DFT results

crystal  space group  system  theory  remark  result  experiment
ScTiSbO₆  P3̄1c  antisite titanium on the antimony sublattice  r2SCAN with HSE06 band edges  further charges may be stable  zero-phonon line (ZPL) for electron capture at q = 0 3.58 eV; dFC (electron capture, initial charge state 0) 1.17 eV; mean phonon energy ħω for electron capture at q = 0 58 meV; HR factor S, lower limit (e⁻ capture, charge state 0) 20.1; classical CC-diagram barrier to nonradiative electron trapping by a defect of charge 0 1.25 eV; luminescence peak if a centre of charge 0 captures an electron radiatively 2.41 eV  -
B-tantalum pentoxide  -  iridium incorporated on the tantalum sublattice  r2SCAN with HSE06 band edges  -  no. of unpaired e⁻ (charge -2) 0.00  -
KInBr₃  P3̄  selenium incorporated on the bromine sublattice, Wyckoff position 6g (0.09, 0.39, 0.12), chemical potential limit giving the lowest defect formation energy  r2SCAN+rVV10 with HSE06 band edges  -  energy of defect formation with the Fermi level at the gap centre 1.15 eV  -
rhombohedral beta-copper(I) thiocyanate  -  arsenic incorporated on the sulfur sublattice, assuming phase equilibrium with the bulk decomposition products  r2SCAN with HSE06 band edges  -  defect formation energy at the valence band maximum (q = 0) 1.33 eV; defect formation energy at the valence band maximum (q = -1) 2.58 eV  -
C₁₂H₉I₂N₃Pb  Cc  (201̄) face, terminated by H over H and C₂HI and, on the other side, terminated by H over H and C₂I  r2SCAN+rVV10  -  mean surface excess energy per unit area 0.15 J m⁻²; directionally averaged mean tensile surface stress f 0.0 N/m  -
LiB₆C  Amm2  (011) face, terminated by 2 C over Li, from the bulk band edges  DFT (r2SCAN)  -  EA 3.9 eV  -
CuAu-ordered Ga2SbAs  P-4m2  As on Ga's site  r2SCAN+rVV10 with HSE06 band edges  further charges may be stable  PL FWHM (300 K, electron capture, initial charge +1) 0.22 eV  -
zircon lutetium orthovanadate  -  fluorine incorporated on the oxygen sublattice  hybrid DFT (HSE06)  further charges may be stable  (0/+) thermodynamic transition level above the valence band edge 3.14 eV; (0/+) thermodynamic transition level below the conduction band edge 1.34 eV  -
CeIr₂Si₂  I4/mmm  (001) face, terminated by half a plane of Ce over Si  DFT (r2SCAN)  -  E_surf 1.6 J m⁻²  -
hafnium nickel tin half-Heusler  -  nitrogen incorporated on the tin sublattice, optimal growth conditions for forming the defect  r2SCAN with HSE06 band edges  further charges may be stable  energy of defect formation with the Fermi level at the gap centre 5.71 eV  -
LiC₃O₃N₃H₃Cl  R3m  -  r2SCAN+rVV10  -  layer exfoliation energy 51.7 meV/Å²; energy cost per atom of exfoliating a layer 190 meV per atom; vacuum level difference between the two sides of the monolayer 3.95 eV; monolayer thickness t (top to bottom atomic plane) 2.77 Å  -
GaAl₂Sb₃  Cc  aluminum vacancy, site at 0.0 0.42 1.0, multiplicity 4, Wyckoff letter a  hybrid DFT (HSE06)  further charges may be stable  (-/+) thermodynamic transition level above the valence band edge 0.21 eV; (-/+) thermodynamic transition level below the conduction band edge 1.37 eV  -
zinc telluride  P6₄22  (101̄0) face, terminated by half a plane of Zn₂Te₂ over ZnTe  r2SCAN+rVV10  -  perpendicular relaxation of the outermost tellurium atoms away from the slab's central plane 0.12 Å; perpendicular relaxation of the outermost zinc atoms away from the slab's central plane -0.73 Å  -
C15 CeNi₂  -  neutral nickel vacancy, μ_Ni at the Ni-rich limit  DFT (r2SCAN)  -  ΔEf 1.6 eV  -
diamond-cubic Ge  Fd-3m  S on Ge's site next to a vacancy of Ge  DFT (r2SCAN)  -  pairing energy (S_Ge• + V_Ge′ -> (S_Ge–V_Ge)×, isolated defects minus complex) 2.03 eV; pairing energy (S_Ge• + V_Ge′′ -> (S_Ge–V_Ge)′, isolated defects minus complex) 2.14 eV; pairing energy (S_Ge× + V_Ge′′ -> (S_Ge–V_Ge)′′, isolated defects minus complex) 2.07 eV  -
Ga₂TeSe₂  I4₁md  tellurium vacancy  r2SCAN+rVV10 with HSE06 band edges  further charges may be stable  emission linewidth at 300 K for hole capture by the -1 charge state 0.37 eV  -
beta-silicon nitride  -  zinc at an interstitial site, optimal growth conditions for forming the defect  r2SCAN with HSE06 band edges  -  defect formation energy at the valence band maximum (q = +2) -1.26 eV; defect formation energy at the valence band maximum (q = +1) 1.19 eV; defect formation energy at the valence band maximum (q = 0) 4.22 eV; defect formation energy at the valence band maximum (q = -1) 9.89 eV; defect formation energy at the valence band maximum (q = -2) 15.20 eV; defect formation energy at the valence band maximum (q = -3) 21.34 eV  -
BaNi2V2O8  R-3  (0001) surface, ending in half a plane of Ba over O, from the bulk band edges  r2SCAN+U  -  ionisation energy 5.2 eV  -
(Ga₀.₆₂₅Y₀.₃₇₅)₂O₃  C2/m  randomly mixed alloy  hybrid DFT (HSE06)  The cell didn't keep the structure that is given, since its atoms moved up to 1.2 Å from their sites, so its values are those of a distorted form  calculated band gap including spin-orbit coupling 4.05 eV  undoped Ga1.25Y0.75O3 (garnet, Ia-3d): band gap 6.6 eV (298 K)
La₃MgAlS₇  P6₃  antisite aluminum on the magnesium sublattice, optimal growth conditions for forming the defect  r2SCAN with HSE06 band edges  further charges may be stable  defect formation energy at the valence band maximum (q = +1) -2.04 eV  -
Ca₂SiB₂O₇  P4̄2₁m  holmium incorporated on the calcium sublattice, optimal growth conditions for forming the defect  r2SCAN with HSE06 band edges  further charges may be stable  energy of defect formation with the Fermi level at the gap centre 0.02 eV  -
Cu2Al2Te3S  C2  (11-1) surface, ending in Al over Te, from the bulk band edges  hybrid DFT (HSE06)  -  EA 3.5 eV  -
NiPtSi₂  P2₁/m  dilute solid solution of iridium  DFT (r2SCAN)  it replaces Ni  solution enthalpy at the solid solubility limit 0.00 eV; relaxation volume ΔV_rel 4.2 Å³ per solute atom  -
Co₀.₅Mn₀.₅Si  P2₁3  randomly mixed alloy  DFT (r2SCAN)  -  formation energy from the elements -0.4 eV/atom  -
Zn₄Se₃S  R3m  nickel incorporated on the zinc sublattice, Wyck. 3a, frac. coords. 0 0 0.25, most defect-favoring growth limit  r2SCAN with HSE06 band edges  -  energy of defect formation with the Fermi level at the gap centre 0.43 eV  -
Ag₂MgGeS₄  I4̄  antisite magnesium on the silver sublattice, Wyck. 2a, frac. coords. 0 0 0, most defect-favoring growth limit  r2SCAN with HSE06 band edges  further charges may be stable  defect formation energy at the valence band maximum (q = +1) -0.75 eV; defect formation energy at the valence band maximum (q = -1) 3.93 eV; defect formation energy at the valence band maximum (q = -2) 6.80 eV; defect formation energy at the valence band maximum (q = -3) 9.64 eV  -
β-Ga2O3  C2/m  C on O's site next to interstitial Ga  DFT (r2SCAN)  -  metastable (4+/5+) thermodynamic transition level above the valence band edge 0.93 eV; metastable (3+/4+) thermodynamic transition level above the valence band edge 0.51 eV; metastable (2+/3+) thermodynamic transition level above the valence band edge 1.08 eV; metastable (+/2+) thermodynamic transition level above the valence band edge 1.02 eV  -
lithium manganese phosphate  Cmcm  (001) face, terminated by half a plane of Mn over O  r2SCAN+U  -  E_surf 0.9 J m⁻²  -
Sr₆Ga₅N  R3̄c  (0001) face, terminated by 3 Ga over 3 Sr and, on the other side, terminated by 3 Sr over Ga  DFT (r2SCAN)  -  mean surface excess energy per unit area 1.03 J m⁻²; directionally averaged mean tensile surface stress f -0.3 N/m  -
Ba₂TeF₂  I4/mmm  (001) face, terminated by half a plane of Te over Ba  r2SCAN+rVV10  -  perpendicular relaxation of the outermost tellurium atoms away from the slab's central plane -0.48 Å  -
Sc0.877In0.123N  Fm-3m  random alloy  DFT (r2SCAN)  -  ΔH_mix 15.6 meV per atom; symmetric Margules parameter W 0.289 eV per shared site; crystal density 4.86 g/cm^3; relative excess volume V^E/V_Vegard 0.1 %  -
CuScHfSe₄  Imma  nitrogen incorporated on the selenium sublattice, 8h site at (0, 0.01, 0.25), under the most favorable growth conditions for the defect  r2SCAN with HSE06 band edges  -  energy of defect formation with the Fermi level at the gap centre 1.18 eV  -